Task: estimate the r²SCAN result for Ca2Pt3Si5 (space group Ibam).
Answer: V/N 17.2 Å^3/atom